Computed values

When LiInCr$_4$S$_8$ in F$\bar{4}$3m, No. 216 (transition: Curie) is calculated with r²SCAN fit to orders, the Curie temperature T$_C$ in the mean-field approximation (energy-mapping method) is 188 K, the Weiss constant from a fit to ordered spin states is 188 K, the magnon bandwidth from energy mapping is 53 meV and the spin-wave stiffness constant from a fit to the energies of magnetic configurations is 20 meV Å².
We ran r²SCAN+U fit to orders on NiMnF$_6$ in R$\bar{3}$, No. 148 (transition: Curie) and found that its Curie temperature T$_C$ in the mean-field approximation (energy-mapping method) is 63 K, its Weiss constant from a fit to ordered spin states is 60 K, its magnon bandwidth from energy mapping is 27 meV and its spin-wave stiffness constant from a fit to the energies of magnetic configurations is 26 meV Å². Experiment gives it a Curie-Weiss temperature of 44 K (LiSbF6 type).